First-principles data

HSE06-D3(BJ)//r2SCAN+rVV10 predicts that a neutral Bi atom on Ge's site in clean Ge(001)-2x1 with its in-plane lattice constant changed by −3.0% (in-plane supercell area 1.20 nm²) (remark: r2SCAN+rVV10 missed its lab check) has a segregation energy to the 2nd atomic layer from the 9th (negative = energetically favored) of -0.88 eV, a ΔE_seg (L9 → L3, trough site between dimer rows), <0 favourable of -0.47 eV, a segregation energy to the 4th atomic layer from the 9th, between the dimer rows (negative = energetically favored) of -0.44 eV, a fourth-layer segregation energy under a dimer row, referenced to the ninth layer, negative if favourable of -0.35 eV and a segregation energy from the ninth to the sixth atomic layer, negative if favourable of -0.21 eV.
r2SCAN+rVV10 gives zinc blende GaN co-doped with 8.33% Li and 8.33% Ta on the cation sites (no applied stress, one SQS realization with cell contents Ga₄₀Li₄Ta₄N₄₈) an ECN(N) of 3.9 and a mean bond distance of N to its bonded neighbours of 1.952 Å.
DD-r2SCAN gives Y-site Zn (ZnY) in bixbyite Y₂O₃ (Y sublattice position coordinated by 6 O atoms, mean separation 2.28 Å, total spin magnetization 1 μB (charge state 0), 0 μB (charge state -1)) (remark: the same atoms are lower as another defect; the host also self-traps holes; such barriers missed their lab check, and real ones can be far lower) a non-radiative hole-capture barrier by Marcus theory, starting from charge state -1 of 0.06 eV.
ωB97X-D3(BJ) predicts that an intermediate of the gas-phase ligand exchange Mo(CH2CHCH2)Cp(CO)2 + Al(CH3)3 → Mo(CH3)Cp(CO)2 + Al(CH2CHCH2)(CH3)2 (on the singlet surface, new bonds made with the old ones still present) has a d(Mo–C) for the bond broken by the reaction of 2.39 Å, a Mayer bond order (MBO) of the Mo–C bond cleaved during the reaction of 0.61, a d(Al–C) for the bond broken by the reaction of 2.21 Å, a Mayer bond order (MBO) of the Al–C bond cleaved during the reaction of 0.41, a Mo–C separation for the bond created by the reaction of 2.33 Å and a Mo-C Mayer bond order (bond formed by the reaction) of 0.78.
HSE06 on r2SCAN geometries gives a Ga atom (bonded to 5 O; 3.92 Å from the defect) at interstitial H (charge -1; as a hydroxyl; nearest metals Ga at 2.5 Å, Zn at 2.7 Å, In at 2.7 Å, Ga at 3.0 Å and In at 3.0 Å) in a-In–Ga–Zn–O with cation ratio In:Ga:Zn = 1:4:1 (remark: such values missed their lab check; a learned potential made the glass; it may ionize in a larger cell; metals trap two of the electrons, and in HSE06 such forms are almost never as stable as charge +1; includes a lasting rearrangement of the glass) a ⁷¹Ga QCC (C_Q) of -19.4 MHz.
LAK ΔSCF on r2SCAN geometries predicts that a Ga atom (with a share of the trapped electrons; neighbours O at 1.86, 1.89 and 1.91 Å; nearest metal Ga at 2.38 Å; 1.63 Å from the defect) at an O vacancy holding one H (charge -1; as H on metal; the missing O was bonded to 1 In and 2 Ga; nearest metals Ga at 1.4 Å, Ga at 1.6 Å, In at 2.4 Å, Ga at 2.8 Å and Ga at 3.4 Å) in amorphous In-Ga-O with In:Ga = 1:5 (remark: not checked against measurements; a learned potential made the glass; metals trap two of the electrons, and in HSE06 such forms are almost never as stable as charge +1; without the cell's charged background, about 0.2 eV higher per unit of positive charge) has a Ga 2p BE shift vs. mean Ga BE of the defect-free film of -0.65 eV.
r2SCAN+rVV10 predicts that the reaction AlCl3(g) + H* → AlCl2* + HCl(g) (exchange with a surface group; the molecule's Cl atom bonds to the surface group's H atom, and the rest of the molecule stays on the surface) at a surface N atom on H-precovered InN(0001̄) (θ_H = 0.75 ML, cell area 1.30 nm²) (remark: not checked against measurements) has an activation energy with respect to the adsorbed reactant of 3.00 eV, a ΔE‡ measured from the infinitely separated reactants of -0.79 eV, a reverse activation energy from an intermediate of 0.59 eV and an overall barrier height, largest energy difference between any state and a later, higher one, counting desorption of 3.28 eV.
r2SCAN meta-GGA predicts that TiN(001)/m-HfO₂(010)/TiN(001) stack with 3.7 excess O nm⁻² and an interstitial F (depth in electrode 2.3 Å (from interface 1), sheet density 9.4×10¹³ cm⁻²) (remark: one site in one model; the defect moves or rebonds away from this site) has a F–Ti bond length, the shortest bond of the F atom of 2.170 Å and a Bader effective charge of the F atom (negative = electrons gained) of -0.88 e.
r2SCAN with half a core hole gives an O atom (neighbours Zn at 1.97 Å (which has 4 O), In at 2.10 Å (5 O), In at 2.13 Å (6 O), Zn at 2.19 Å (5 O)) in a-In–Ga–Zn–O with cation ratio In:Ga:Zn = 2:1:3 (non-defective cell, melt-quench realization 6, spectrum broadened by 1 eV, photon energies calibrated using the experimental ZnO peak) (remark: such values missed their lab check; a learned potential made the glass) an E_onset (O K-edge, σ = 0.25 Mb) of 531.93 eV, a centroid energy of the O K-edge absorption spectrum between 528 and 548 eV of 538.42 eV, an energy position of peak 1 of 3 in the O K-edge X-ray absorption near-edge structure of 534.8 eV, an energy of the 2nd of 3 maxima in the oxygen K-edge X-ray absorption spectrum of 537.1 eV and a photon energy at the 3rd of 3 O K-edge absorption maxima of 544.8 eV.
r2SCAN molecular dynamics predicts that the recoil ejection of SiI from the surface of Si(100)-(2×1), with one H on each dimer atom, then modified (H replaced by I: 3.4 per nm²) (kick along the outward normal to the group SiI as a whole, which has 3 Si-Si bonds to the surface and whose Si lies 2.27 Å below the highest atom, 1.18 nm² cell at 0 K, one trajectory after a recoil of 31.27 eV, the departing fragment being the kicked atoms with any ligands that hung on them, less any that have broken away) has a sphere-projected magnetic moment of the leaving fragment at 62.62 fs of 0.00 Bohr magnetons, a sphere-projected magnetic moment of the leaving fragment at 72.15 fs of 0.01 Bohr magnetons and a sphere-projected magnetic moment of the leaving fragment at 140.83 fs of 0.56 Bohr magnetons.
binary-encounter-Bethe (BEB) theory on G0W0 levels//ωB97X-D3(BJ) predicts that gaseous TaF4(OSiMe3) (name: tetrafluoro(trimethylsiloxo)tantalum) (remark: not checked against measurements) has a total electron ionization cross section at 100 eV of 21.4 Å², a total electron ionization cross section at 200 eV of 18.2 Å², a total electron ionization cross section at 500 eV of 11.3 Å² and a total electron ionization cross section at 1000 eV of 7.05 Å².
r2SCAN meta-GGA predicts that a single S atom inserted into amorphous Ti₃₅Al₁₅N₅₀ (in one cell, at the highest saddle of the easiest endless path, with nearby atoms Al 2.25, Al 2.33, Ti 2.34, Ti 2.58, Ti 2.79 Å away) (remark: a learned potential made the glass) has a Bader charge Q_B of sulfur of -1.51 e, an approximate partial volume of S of 18.2 Å3, a Δμ_cell from adding S of -0.36 Bohr magnetons and a displacement of the most displaced host atom (N) of 2.39 Å.
r2SCAN+rVV10//rev-vdW-DF2 gives adsorbed Si₂H₆ on Mo(110) (cyclopentadienyl precoverage 2.3 nm⁻²) (slab cell with a surface area of 1.75 nm²) (remark: the same calculation in rev-vdW-DF2 missed its lab check on clean surfaces; an adsorbed state may be short-lived; it may split as it lands) an adsorption energy E_ads (negative = bound) of -0.43 eV.
optB88-vdW//rev-vdW-DF2 gives the reaction Sc(acac)3* → Sc(acac)2* + acac* on Al/Sc-terminated Al3Sc(111) precovered with 15.3 Al per nm² (2.03 nm² cell, acac: acetylacetonate) (remark: the same calculation in rev-vdW-DF2 missed its lab check on clean surfaces' barriers; the surface itself rearranges; an adsorbed state may be short-lived; the barrier may be far too high, as the path may not begin at the reactant's lowest pose; DFT didn't follow the whole path) an activation energy from the adsorbed reactant of 0.71 eV.
r2SCAN meta-GGA gives Au on B's site at the As core of the 90° Shockley partial in BAs (space group F-43m) (Burgers vector 1/6⟨112⟩, line along ⟨110⟩, glide plane (111), core structure: glide set, with the double-period reconstruction, one defect per 13.5 Å of line) a shortest bond length of Au at the dislocation core in the -2 charge state of 2.38 Å, a Löwdin Q(Au), core site, charge state -2 of 0.75 e, a core-centre distance of the minimum-energy site, charge -2 of 0.2 Å and a percentage excess in Voronoi volume, in the pristine core, at its preferred site in charge state -2 of 1.2 %.
r2SCAN+rVV10 gives the band of the O-H stretch of OH bonded to Hf and Si (one mode per cell) at the reacting site before the step O-H* + O-Hf(OMe)3* → (O)2Hf(OMe)2* + MeOH (earlier: Hf(OMe)4 monomer binds at O-H and loses OMe as MeOH) on amorphous SiO2 with 4.1 OH per nm² (1.5 nm² cell) (remark: one small patch, and a learned potential made the glass) a bond length averaged over the stretching bonds of 0.964 Å and a k_∥ (Cartesian, interatomic, along the bond) of 48.5 eV/Å².
rev-vdW-DF2 gives the band of the Ti-N stretch of N bonded to Hf and five Ti (mixed with the motion of the slab's own bonds; one mode per cell) at the reacting site after the step HfCl4 → HfCl3* + Cl* on bare (100) surface of TiN (1.2 nm² per periodic cell) (remark: the product may have lower forms) a bond length averaged over the stretching bonds of 2.213 Å.
r2SCAN meta-GGA predicts that an interstitial O2 molecule in amorphous Ga-Zn oxide (Ga:Zn = 1:1) (mean over sites beside voids, Fermi level at the conduction band minimum, against O2 gas) (remark: a learned potential made the glass; not checked against measurements, and a related check on crystals missed; without dispersion) has an energy of formation for charge state 0 of 0.53 eV, an energy of formation for charge state -1 of -0.18 eV and an energy of formation for charge state -2 of -0.83 eV.
LC-ωPBE-D3(BJ)/SMD//B3LYP-D4 gives the Ge–N hydrolysis step in wet etching of surface-oxidized germanium nitride by aqueous acid (H₃O⁺ on the GeF₃-NHGe(OH)₃ cluster) (3 added explicit waters, c(etchant) = 1 mol/L, along the associative path) (remark: this method missed its lab check; probably too high, as the hydronium must stay beside the bond) a free energy of the adduct INT4 relative to the isolated reactants at 25 °C of -34.3 kJ mol⁻¹, a G(TS5, Ge–N cleavage) − G(separated reactants) at 25 °C of 19.5 kJ mol⁻¹ and a relative Gibbs energy of the post-reaction complex (25 °C, separated reactants as zero) of -35.4 kJ mol⁻¹.
harmonic transition-state theory on r2SCAN+rVV10//rev-vdW-DF2 gives the reaction CHCHO* → C2H2* + O* on Ir(100) (remark: the same calculation in rev-vdW-DF2 missed its lab check on barriers) a log10 of the forward rate constant in s⁻¹ at 200 °C of 3.0, a log10 of the forward rate constant in s⁻¹ at 300 °C of 4.8, a log10 of the forward rate constant in s⁻¹ at 400 °C of 6.0 and a log10 of the site-normalized backward rate constant in s⁻¹ at unit coverages, 300 °C of 0.8.
RPBE ΔSCF on r2SCAN+rVV10 geometries gives a surface Rh atom (bonded to 9 Rh, and to Cl and Mo of the adsorbate; 0.1 Å above the adsorbate-free surface's top heavy atom) beside reacted MoOCl4 (split into Cl2MoO (on Rh) and 2 × Cl (on Rh)) on bare (111)-oriented rhodium surface (at a coverage of 1.01/nm²) (remark: its lab check passed, but had no case like this; other products may be lower) a Rh 3d5/2 BE (vs. E_F, one-point calibration to experiment) of 307.09 eV and a Rh 3d5/2 binding energy shift relative to the substrate peak of -0.13 eV.
RPBE on rescaled rev-vdW-DF2 geometries gives sulfur ingress at the (111) face of palladium (1.7 sulfur atoms nm⁻², surface to subsurface (depth ≤ 2.15 Å), most stable site in each region) (remark: not checked against measurements) an overall classical barrier height (ZPE excluded) of 1.47 eV.
GGA-PBEsol gives anatase TiO2 with 1 Ga for Ti and 1 V for Ti in 16 formula units (lowest arrangement found, stress-free, space group P1, the ideal anatase cell's axes a ≤ b, single domain at 0 K and fixed strain) (remark: the same calculation in r2SCAN+rVV10 missed its lab check; the cell is polar, so this may be a frozen ferroelectric's response) a lowest principal value of the static dielectric constant κ of 31.2, a second-largest principal static dielectric constant of 51.4 and a highest principal value of the static permittivity tensor of 60.4.
r2SCAN+rVV10 with HSE06 band edges predicts that interstitial K in 2H-MoSe2 (space group P63/mmc) (in the growth that favours it most, with chemical potentials relative to the elements of -1.52 eV for K) (remark: a lower state may be missing; not converged with the cell's size; not checked against measurements) has an E_f(q = +1, E_F = E_VBM) of 1.72 eV and a defect formation energy E^f for a mid-gap Fermi level of 2.41 eV.